DFT results

When molecular H$_3$Si-OCH$_3$ is calculated with ωB97M-V (PySCF), the bond energy E(Si–O) is 4.694 eV.
We ran CCSD(T) at the basis limit on F2(HO)Si-OSiH3 and found that its bond energy E(Si–O) is 6.377 eV, its E$_{rxn}$ with atomic fluorine is -0.816 eV and its energy change on reaction with one CF radical is -1.693 eV.